compound  symmetry  case  theory  remark  result
orthorhombic vanadium monotelluride  Cmcm  at the lattice parameters of VSe  vdW-DF-cx  -  electronic density of states near the Fermi level (within about 0.4 eV) 0.779 states/eV per atom; largest atomic spin magnetic moment 1.523 μB
trigonal Ta₂Re₂Se₅Te₃  P3m1  -  DFT (LDA)  -  electronic density of states near the Fermi level (within about 0.4 eV) 0.752 states/eV per atom; largest atomic spin magnetic moment 0.001 μB
tetragonal TaMo₃Ru₁₀Co₂  I4/mmm  pressure: 2.5 GPa  DFT-r2SCAN  -  electronic density of states near the Fermi level (within about 0.4 eV) 0.947 states/eV per atom
trigonal TiReS₄  P3̄m1  -  r2SCAN+D3(BJ)  -  electronic density of states near the Fermi level (within about 0.4 eV) 0.547 states/eV per atom; spin polarization near EF 14.41 %; largest atomic spin magnetic moment 0.501 μB
tetragonal Mg₂Mo₄NiRh₅  I4/mmm  biaxially strained by -1% in the (001) plane  DFT-PBEsol  -  electronic density of states near the Fermi level (within about 0.4 eV) 0.661 states/eV per atom; mean in-plane stress (negative in compression) -3.844 GPa
monoclinic Ta₄Te₇S  Pm  (001) plane strained biaxially by +4.5%, remaining dimensions unchanged  r2SCAN+rVV10  -  electronic density of states near the Fermi level (within about 0.4 eV) 0.545 states/eV per atom
monoclinic TiTa₂NbS₈  P2/m  applied [100]–[001] shear of +5.4%  r2SCAN+D3(BJ)  -  electronic density of states near the Fermi level (within about 0.4 eV) 0.471 states/eV per atom; E_strain 3.207 meV atom⁻¹; shear component of the stress tensor 0.998 GPa
trigonal TaWSn₂S₈  P3m1  at the lattice parameters of TaWV₂S₈  HSE06+D3(BJ)  -  electronic density of states near the Fermi level (within about 0.4 eV) 0.192 states/eV per atom
triclinic HfNbTaTiC₄  P1̄  (100) plane strained biaxially by -2.4%, remaining dimensions unchanged  DFT-HSE06  -  electronic density of states near the Fermi level (within about 0.4 eV) 0.220 states/eV per atom; E_strain 31.24 meV atom⁻¹; mean in-plane stress (negative in compression) -19.75 GPa
CoPt3Al12  P4/mmm  -  DFT-PBEsol  -  electronic density of states near the Fermi level (within about 0.4 eV) 0.405 states/eV per atom
FeSnNi6  P4/mmm  -  rSCAN  -  electronic density of states near the Fermi level (within about 0.4 eV) 0.612 states/eV per atom; spin polarization near EF -37.43 %; largest atomic spin magnetic moment 3.203 μB
rhombohedral TaNb₆Co₆  R3̄m  (101̄0) plane strained biaxially by +1.5%, remaining dimensions unchanged  DFT-r2SCAN  -  electronic density of states near the Fermi level (within about 0.4 eV) 1.052 states/eV per atom; E_strain 9.728 meV atom⁻¹; mean in-plane stress (negative in compression) 7.490 GPa
monoclinic ReSnTeS₂Se  Cm  biaxially strained by +1.5% in the (010) plane  DFT-r2SCAN  -  electronic density of states near the Fermi level (within about 0.4 eV) 0.372 states/eV per atom; E_strain 2.377 meV atom⁻¹; mean in-plane stress (negative in compression) 0.985 GPa
rhombohedral MnIr₃O₈  R3̄m  +1% [112̄0] uniaxial strain  DFT (LDA)  -  electronic density of states near the Fermi level (within about 0.4 eV) 0.690 states/eV per atom; spin polarization near EF 0.10 %; largest atomic spin magnetic moment 2.823 μB
triclinic C₁₂H₁₆Cl₂AuN₄O₂  P1̄  biaxially strained by -1.6% in the (001) plane  r2SCAN+D3(BJ)  doubtful: the average over energy may be far from the value at the Fermi level itself, and can even change the other way  electronic density of states near the Fermi level (within about 0.4 eV) 0.073 states/eV per atom
monoclinic Zr₃In₂S₆  C2/m  biaxially strained by -1.5% in the (010) plane  DFT-PBEsol  -  electronic density of states near the Fermi level (within about 0.4 eV) 0.346 states/eV per atom; E_strain 3.373 meV atom⁻¹; mean in-plane stress (negative in compression) -1.565 GPa
hexagonal PtCu₁₅  P6̄m2  -  r2SCAN+SOC  -  electronic density of states near the Fermi level (within about 0.4 eV) 0.344 states/eV per atom
tetragonal Zr₂Nb₂Ta₄SiGe₃  I4mm  +1.6% [001] uniaxial strain, lateral dimensions fixed  DFT-PBEsol  -  electronic density of states near the Fermi level (within about 0.4 eV) 0.455 states/eV per atom; E_strain 4.771 meV atom⁻¹; uniaxial tensile stress (negative in compression) 5.529 GPa
orthorhombic Zr₁₀Cu₄InGa  Cmmm  -  DFT-r2SCAN  -  electronic density of states near the Fermi level (within about 0.4 eV) 0.834 states/eV per atom
trigonal Hf₃ZrSe₇Te  P3m1  -  DFT-r2SCAN  -  electronic density of states near the Fermi level (within about 0.4 eV) 0.170 states/eV per atom
BaNbP2O8  P-3m1  +3.38% shear strain between [0001] and [1-100]  DFT-r2SCAN  doubtful: a missing or small moment may come from starting with too little spin, or none  electronic density of states near the Fermi level (within about 0.4 eV) 0.385 states/eV per atom
hexagonal ZrCo₆Ge₄Si₂  P6̄m2  -  DFT-PBEsol  -  electronic density of states near the Fermi level (within about 0.4 eV) 0.698 states/eV per atom
trigonal V₂Sn₃Se₁₀  P3̄m1  pressure: 2 GPa  HLE17  -  electronic density of states near the Fermi level (within about 0.4 eV) 0.421 states/eV per atom; spin polarization near EF 68.01 %; largest atomic spin magnetic moment 2.132 μB
orthorhombic Y₄AsP₂Sb  Cmmm  -  DFT-r2SCAN  -  electronic density of states near the Fermi level (within about 0.4 eV) 0.093 states/eV per atom
tetragonal MgPt₂Ni  P4/mmm  spins antiparallel between neighbouring (100) planes  DFT-PBEsol  -  electronic density of states near the Fermi level (within about 0.4 eV) 0.940 states/eV per atom; spin polarization near EF -13.20 %; total energy relative to the FM-initialised calculation 0.00 meV per Ni atom
orthorhombic Ag₃AlS₄  Amm2  -  r2SCAN-L  -  electronic density of states near the Fermi level (within about 0.4 eV) 0.576 states/eV per atom
MgNi2Te3  P6322  -  DFT-PBEsol  -  electronic density of states near the Fermi level (within about 0.4 eV) 0.588 states/eV per atom
monoclinic Nb₃RhCo₄Ir₄  P2/m  -  DFT-PBEsol  -  electronic density of states near the Fermi level (within about 0.4 eV) 0.753 states/eV per atom
Mo10Si6C  P-31m  -  DFT-r2SCAN  -  electronic density of states near the Fermi level (within about 0.4 eV) 0.748 states/eV per atom
Mn3TeO8  P2  -  r2SCAN-L  -  electronic density of states near the Fermi level (within about 0.4 eV) 0.247 states/eV per atom; spin polarization near EF 77.00 %; largest atomic spin magnetic moment 3.546 μB
TaMoCN  P3m1  +0.5% biaxial strain in the (0001) plane  DFT-r2SCAN  -  electronic density of states near the Fermi level (within about 0.4 eV) 0.389 states/eV per atom; E_strain 1.140 meV atom⁻¹; mean in-plane stress (negative in compression) 3.506 GPa
tetragonal FePt₃Ni₁₂  P4/mmm  pressure: 6 GPa  DFT-r2SCAN  -  electronic density of states near the Fermi level (within about 0.4 eV) 1.004 states/eV per atom; spin polarization near EF -67.70 %; largest atomic spin magnetic moment 3.107 μB